Q: What does r²SCAN give for monoclinic (P21/c) HfO2 with Y on 12.5% of the cation sites, Ce on 6.25% of the cation sites and compensating vacancies on 3.12% of the O sites (stress-free, one quasi-random Hf26Y4Ce2O62 cell)?
A: The smallest pseudocubic lattice constant is 5.202 Å, the pseudocubic lattice parameter b$_{pc}$, with a$_{pc}$ ≤ b$_{pc}$ ≤ c$_{pc}$ is 5.207 Å and the longest pseudocubic lattice parameter is 5.367 Å.

Q: What does ωB97M(2)//PBE0-D3(BJ) give for the gas-phase reaction PEt3 + NH3 → PEt2(NH2) + C2H6 (remark: not checked against measurements)?
A: The ΔH(298 K) of reaction is -20.1 kJ mol⁻¹.

Q: What does r2SCAN+rVV10 give for the reaction SiH2Cl2(g) → SiHCl2* + H* (dissociative adsorption) at the two atoms of one dimer (bare Ge and bare Ge) on clean Si$_{0.75}$Ge$_{0.25}$(001)-(2×1) at the in-plane lattice constant of Si (−1.0% strain) (2.36 nm² simulation cell) (remark: this method missed its lab check on barriers; one random arrangement of the alloy)?
A: The activation barrier from the adsorbed state is 0.59 eV, the TS energy vs. separated reactants is 0.12 eV, the reverse activation energy is 1.92 eV and the energetic span δE, max(E$_{j}$ − E$_{i}$) with state j after state i is 0.59 eV.

Q: What does PBE0-D3(BJ) give for the gas-phase reaction [In(SiH3)3]2 → 2 In(SiH3)3 (remark: not checked against measurements)?
A: The heat of dissociation at 298 K is 82.9 kJ mol⁻¹ and the reaction entropy at 298 K and 1 bar is 188 J/(mol K).

Task: estimate the rev-vdW-DF2 result for an ordered monolayer of the thiol C11H24S (R-SH → RS* + H*, R = undecyl, H* on a surface anion) on TiO$_{2}$(101) (anatase, clean surface) (molecular coverage 2.58 nm⁻², 1 per periodic cell) (remark: not checked against measurements; protons moved, so the layer isn't quite the equation's product).
Answer: monolayer formation energy per molecule from the uncoated substrate and the vapor (negative values favorable) -1.67 eV and monolayer formation energy per unit area from the uncoated surface and the gas (negative if favourable) -4.3 eV/nm²

Task: estimate the ωB97M-V//ωB97X-D3(BJ) result for the gas-phase dissociative electron attachment e⁻ + ZnCl(OPh) → Zn(OPh) + Cl⁻ (remark: not checked against measurements).
Answer: thermochemical onset at 0 K 0.88 eV

Task: estimate the r²SCAN result for a Zn atom (bonded to 4 O; 2.36 Å from the defect) at interstitial H (charge -1; as a hydroxyl; nearest metals Zn at 2.4 Å, Zn at 2.4 Å, In at 2.7 Å, In at 2.7 Å and Ga at 2.7 Å) in a-In–Ga–Zn–O with cation ratio In:Ga:Zn = 5:1:3 (remark: not checked against measurements; a learned potential made the glass; it may ionize in a larger cell; metals trap two of the electrons, and in HSE06 such forms are almost never as stable as charge +1; without the cell's charged background, about 0.2 eV higher per unit of positive charge; with the core hole its sign may differ).
Answer: initial-state Zn 1s binding energy relative to the average for zinc in the defect-free film 0.20 eV and ΔE$_{B}$(Zn 1s, initial state) with respect to the same site in the defect-free cell 0.30 eV

Task: estimate the PBEsol result for Y-doped rutile TiO$_{2}$ with 2 Y replacing Ti and 1 O vacancy per 8 formula units (Imm2 configuration, lowest in energy of those found, (110) film with biaxial strain η = +2%, axes in the ideal rutile setting, b ≥ a, single domain at T = 0 K and constant strain) (remark: the same calculation in r2SCAN+rVV10 missed its lab check; for one orientation of the dopants; undoped rutile TiO2 comes out much too soft).
Answer: isotropic average of the static dielectric tensor 58.6, through-thickness static relative permittivity 14.3, a-axis static dielectric constant 57.3, b-axis static k value 57.3 and static permittivity parallel to the c axis 61.2

Task: estimate the RPA+rSE@PBEsol//r2SCAN+rVV10 result for NH3 adsorbed on bare monoclinic HfO2(001) (coverage 0.95 per nm², intact) (remark: not checked against measurements; the surface is metastable, as it has a lower form).
Answer: adsorption energy (negative if bound) -1.64 eV

Task: estimate the r2SCAN+rVV10 result for MoCl5 adsorbed on a full inhibitor layer of hexanethiol (bound by HexSH → C6H13S* + ½ H2; 6.1 per nm²), less one molecule per cell, on W(110) (clean surface) (1.48 nm² periodic slab model) (remark: not checked against measurements; it binds more strongly between the inhibitors; the adsorbed precursor is ionized, so this holds only at about one per cell; the reference layer relaxed to a lower form).
Answer: molecular adsorption energy (negative if bound) -1.81 eV

Task: estimate the r2SCAN+rVV10 result for substitutional Ni on the Al site (Ni$_{\mathrm{Al}}$) in cubic ordered In$_{0.75}$Al$_{0.25}$As in #215 (atomically ordered alloy).
Answer: number of unpaired electrons (q = 0) 3, number of unpaired electrons (q = -1) 2, local magnetic moment on the Ni atom in charge state 0, within its PAW sphere 1.27 μ_B and local magnetic moment on the Ni atom in charge state -1, within its PAW sphere 1.19 μ_B

Q: What does B3LYP-D4/C-PCM with 12 explicit outer waters give for [Al(C$_{4}$H$_{5}$O$_{6}$)(H$_{2}$O)$_{4}$]²⁺(aq) (octahedral, singlet, ligand bound by 1 alcohol OH and 1 carboxyl O, protonated at alcohol O, carboxyl O and coordinated alcohol O; ligand, in any protonation state: L-tartrate)?
A: The avg. d(Al–O_carboxyl) is 1.904 Å, the mean bond length from Al to the ligand's alcohol OH is 1.912 Å, the mean Al–O(H2O) bond length is 1.906 Å, the hydrogen-bond number N$_{HB}$ (donor: solute, acceptor: outer waters) is 9 and the H-bond count with outer waters (solute as acceptor) is 1.

Task: estimate the RPBE ΔSCF on r2SCAN+rVV10 geometries result for a surface Ni atom (bonded to 6 Si, and to Ti of the adsorbate; 1.2 Å below the adsorbate-free surface's top heavy atom; one of 2 alike) beside reacted TiCl4 (split into Cl3Ti (on Ni and Si) and Cl (on Si)) on bare NiSi(010), in the setting Pnma, whose b is the shortest axis (coverage 0.89 per nm²) (remark: its lab check passed, but had no case like this; the thin slab distorts; the surface is metastable, as it has a lower form; its calibration, in a metal, may not carry over; other products may be lower).
Answer: Ni 2p3/2 core-level binding energy (CLBE, Fermi-level reference, aligned to one measured peak) 853.19 eV

Q: What does DD-PBE0 give for nitrogen substituting for oxygen in amorphous indium gallium zinc oxide (In:Ga:Zn = 2:1:3) (threefold O site in the pristine host, with Zn at 1.89 Å and In at 2.05 and 2.12 Å) (remark: a learned potential made the glass; not checked against measurements, and a related check on crystals missed; one site in one model)?
A: The reaction energy E$_{r}$ for occupying the vacant O site from ½N$_{2}$ (charge state going from 0 to -1, electron chemical potential at the CBM, negative if downhill) is 1.13 eV and the reaction energy E$_{r}$ for occupying the vacant O site from ½N$_{2}$ (charge state going from +2 to -1, electron chemical potential at the CBM, negative if downhill) is 0.81 eV.

Q: What does HSE06 (relaxed in HSE06) give for interstitial H in amorphous In-Ga-Zn oxide (In:Ga:Zn = 3:1:2) (remark: a learned potential made the glass; probably too shallow; leaves out levels buried in the valence band)?
A: The standard deviation among sites of the filled Kohn-Sham level of hydrogen, charge state -1 is 0.20 eV.

Task: estimate the r2SCAN+rVV10 result for wurtzite-structure GaN ((0001) film, +2% epitaxial strain).
Answer: ρ 5.968 g cm⁻³, effective IR-active phonon frequency for E ⊥ c 527 cm^-1 and effective polar phonon frequency (∥ c) 518 cm^-1

Q: What does RPBE//rev-vdW-DF2 give for CH$_{2}$C(O)CHC(C)O(ads) → CHC(O)CHC(C)O(ads) + H(ads) on the Rh(211) surface (remark: not checked against measurements)?
A: The ΔE$_{rxn}$ (species adsorbed separately) is 0.39 eV.

Task: estimate the RPBE-D3//r2SCAN+rVV10 result for SiH$_{2}$(ads) on bare α-phase Al$_{2}$O$_{3}$(0001) (coverage 0.73 per nm², reacted: split into Si (on O) and 2 × H (on Al), 2 Si-H bonds opened) (remark: not checked against measurements; other products may be lower).
Answer: reactive adsorption energy from the gas (negative if exothermic) -3.28 eV

Q: What does HSE06-D3(BJ)//r2SCAN+rVV10 give for the reaction Cl* + H* → HCl(g) (recombinative desorption) at the two atoms of one dimer (Si-Cl and Ge-H) on pseudomorphic Si$_{0.5}$Ge$_{0.5}$(001)-2×1 on the Si lattice (−2.0% strain), with co-adsorbed H on sites surrounding the reaction site (2.36 nm² simulation cell) (remark: not checked against measurements; one random arrangement of the alloy)?
A: The reaction energy including product desorption is 2.59 eV.

Q: What does optB88-vdW//rev-vdW-DF2 give for loss of one H atom from adsorbed CH$_{3}$CHCH$_{2}$ to the surface, forming CH$_{3}$CHCH* and H*, on Si-terminated WSi$_{2}$(112) in the tetragonal phase (remark: not checked against measurements)?
A: The ΔE$_{rxn}$ (species adsorbed separately) is -0.03 eV.

Q: What does r2SCAN+rVV10 give for wurtzite GaN with B on 16.7% of the cation sites ((0001) film at +3% biaxial strain, one quasi-random Ga40B8N48 cell) (remark: this method missed its lab check)?
A: The ε$_{∞}$,⊥ is 5.61 and the ε$_{∞}$ parallel to c is 5.52.

Task: estimate the ωB97X-D3(BJ) result for the transition state of the gas-phase ligand exchange Al(CH3CH(CH3)O)(CH3)2 + Si2H6 → AlH(CH3CH(CH3)O)(CH3) + CH3SiH2SiH3 (S = 0 pathway).
Answer: r_Si–C (forming bond) 2.22 Å and forming-bond Si-C Mayer BO 0.56

Task: estimate the RPBE//rev-vdW-DF2 result for the reaction Ru(C6H6)(tmm)* + O* → Ru(C6H6)* + CH2C(CH2)CH2O* on Ru(0001) (tmm: trimethylenemethane) (remark: only an estimate, as no saddle converged).
Answer: E$_{TS}$ − E$_{IS}$, with the reactants adsorbed separately as the initial state 0.41 eV

Q: What does CCSD(T)//ωB97X-D3(BJ) give for gaseous HNO3 (name: nitric acid)?
A: The first vertical ionization energy is 12.53 eV.